Calculated properties

| Crystal | Symmetry | Case | Theory | Remark | Result | measured |
|---|---|---|---|---|---|---|
| K2CdI2F2 | I4/mmm | - | vdW-DF-cx | - | volume 27 Å³/atom | - |
| B2 Ce1 | P6/mmm, No. 191 | - | DFT-PBE | - | calculated band gap 0.0 eV | - |
| Cu2 Ge2 Zr1 | I4/mmm, No. 139 | - | DFT-r2SCAN | - | net magnetic moment 0.0 μB/atom | - |
| CuBeBr3 | C222 | Se on Br's site | the study of a defect (r²SCAN+rVV10, against HSE06's band edges) | - | defect's formation energy in mid-gap, under the growth that favours it 0.35 eV; peak energy of the acceptor's emission 2.05 eV; defect's classical barrier to capture 3.94 eV | - |
| wulfenite (lead molybdate) | I41/a, No. 88 | - | r²SCAN+rVV10 | - | density 6.92 g/cm³; energy above competing phases -95 meV/atom; cohesive energy 5.42 eV/atom | density = 6.78 g/cm³ (wulfenite, tetragonal, given as specific gravity) |
| LiRu2Al3 | Cmmm | - | r²SCAN+rVV10 | - | density 5.97 g/cm³; energy above competing phases 25 meV/atom; cohesive energy 4.97 eV/atom; states at Fermi level 0.28 per eV per atom | - |
| Hg1 Ni1 Tb1 | Cmcm, No. 63 | - | DFT-PBEsol | 4f levels left out | calculated band gap 0.0 eV | - |
| Pd1 Te3 | R-3m, No. 166 | - | r²SCAN+rVV10 | - | net magnetic moment 0.0 μB/atom | - |
| SrPt2 | P6/mmm | - | DFT-PBE | - | formation energy -0.8 eV/atom | - |
| tantalum-doped MoS2 containing 10 mol% WS2, with a dopant concentration of 10^20.59 cm⁻³, after growth in 10^−2 bar of hydrogen at 1100 °C and anion share 0.7 followed by annealing at 500 °C | - | - | VASP (PBEsol with hybrid band edges) | hydrogen from H2 or its compound with the anion, whichever gives it the lower chemical potential | log10 of the holes per cm³ 20.59; log10 of the solubility per cm³ 20.59; supersaturation -0.00169 eV | - |
| La4Sn3Sb8 | C2/m | (100) surface | r²SCAN+rVV10 | - | surface energy 0.7 J/m2 | - |
| cation-first MgZn2CdSe4/Ga2In2PAs3 interface with Ga2In2PAs3 under +0% strain | - | - | DFT-PBEsol | - | size of the barrier's strain 0.0279 % | - |